Within r2SCAN+SOC, the (100) surface of V8Ir [#139] (13.3 Å film) (remark: doubtful: it includes the strain energy of another functional's geometry) is found to have a surface formation energy of 3.1 J/m².
The Fe_Zn defect (site 1 of 3) in ordered Hg0.4Zn0.6Se0.6Te0.4 [#8] (1 in 9) was studied in r2SCAN meta-GGA, where its substitutional energy equals 1.2 eV.
Within DFT-LDA, the (001) surface of ScPd4As2 [P42/mnm] (10.0 Å film) is found to have a D(E) averaged from about 0.2 eV below to about 0.2 eV above E_F of 0.558 states/eV per atom.
Fe4Co3 [#139] was studied in r2SCAN meta-GGA, where its cell volume per atom equals 11 Å³/atom.
The Ag_Al⁰ defect (next to 3 Ir) in IrAg2CuAl4 [#156] (32-atom cell) was studied in DFT-LDA, where its D(E) averaged from about 0.4 eV below to about 0.4 eV above E_F equals 0.266 states/eV per atom.
Within r2SCAN+SOC, Pb substituting for Sb in Mg8LaSb6 [R-3] (1 in 12) (remark: doubtful: it includes the strain energy of another functional's geometry) is found to have a substitutional energy of 0.7 eV.
Within r2SCAN+rVV10, the Al_Co⁰ defect in CoAl2 [#123] (24-atom cell) is found to have a D(E) averaged from about 0.4 eV below to about 0.4 eV above E_F of 0.448 states/eV per atom.
Within r2SCAN meta-GGA, ordered Ba3Hf0.5Zr1.5O7 [#38] is found to have a conduction-band effective mass of 0.55 mₑ.
A sheet of ordered Sn0.5Ge0.5Sb2Te4 [#12] (1 layer) was studied in r2SCAN+rVV10 (remark: doubtful: two programs disagree under rev-vdW-DF2), where its cleavage energy E_cl equals 0.3 J/m².
Al substituting for Pt in BaPt [P63/mmc] (6.25% Al) was studied in r2SCAN meta-GGA, where its a equals 5.124 Å, its unit cell dimension c equals 5.437 Å, its average nearest-neighbor distance at the 2-coordinate dopant site equals 2.509 Å and its ΔV_atom/V_atom equals 1.564 %.
Within r2SCAN+D3(BJ), a neutral Cu interstitial in Y6ScAlN8 [R-3m] (48-atom cell) is found to have a calculated largest spacing between adjacent energy levels near the Fermi level of 0.615 eV and a calculated E_LUMO − E_HOMO of 0.000 eV.
The (110) surface of BeZnTe2 [I-42d] (6.2 Å film) was studied in HSE06 hybrid DFT, where its conduction band minimum below the vacuum level equals 3.6 eV.
Within DFT (PBEsol), BaSr2Te2S [#15] is found to have a cell volume per atom of 35 Å³/atom.
Within r2SCAN meta-GGA, a neutral S interstitial in Cd2ZnS3 [Pmn21] (24-atom cell, from the pure elements) is found to have a formation energy of 1.7 eV.
The K_Na⁰ defect in CsKNaP [#164] (32-atom cell) was studied in HSE06 hybrid DFT, where its calculated largest spacing between adjacent energy levels near the Fermi level equals 0.903 eV and its calculated E_LUMO − E_HOMO equals 0.903 eV.
Within PBEsol+DMFT, the Mg_Si defect in CuSiO3 [#51] (12.5% Mg) (remark: not the ground state; doubtful: the run may have ended in a false, metastable or unconverged electronic or spin state) is found to have a maximum dynamically screened moment of a d shell in the paramagnetic state of 0.905 μ_B and a maximum equal-time d-shell moment of 0.962 μ_B.